karelianite (vanadium(III) oxide), S-on-O substitution (S_O), 1 in 24
functional: PBEsol
remark: doubtful: the cells may be in different spin or electronic states, so their differences needn't come from the stated change
spin polarisation near the Fermi level: 23.89 %
net spin moment of the cell: 14.97 μB

LiCeCu2P2 [P-3m1], (11-20) surface, 4.0 Å film
functional: PBEsol
spin polarisation near the Fermi level: 93.48 %
largest spin moment on one atom: 0.795 μB

Hf₃V [Fm-3m, #225]
functional: r²SCAN
remark: doubtful
spin polarisation near the Fermi level: -33.98 %

Ru₂CoNi₂Al₅ [P4/mmm, #123], (110) slab, 4.2 Å film
functional: r²SCAN
spin polarisation near the Fermi level: -10.02 %
largest spin moment on one atom: 1.345 μB

LaFe₃Ge₂ [P6₃/mmc, #194], neutral O at an interstitial site (Oᵢ), 36-atom cell
functional: HSE06
spin polarisation near the Fermi level: -17.54 %
largest spin moment on one atom: 3.054 μB

MnAu₅In [P4/mmm, #123], neutral In vacancy (VIn), 28-atom cell
functional: PBEsol
remark: doubtful
spin polarisation near the Fermi level: -24.78 %

PtNi₂Cu₄ [R3m, #160]
functional: r²SCAN
remark: doubtful
spin polarisation near the Fermi level: -36.41 %

EuHg₃ [P6₃/mmc, #194]
functional: PBEsol
remark: not the ground state
spin polarisation near the Fermi level: 50.22 %
shear modulus (Hill average): 12.64 GPa
Young's modulus (Hill average): 35.02 GPa
elastic constant C11: 62.03 GPa
elastic constant C12: 47.27 GPa
elastic constant C13: 38.65 GPa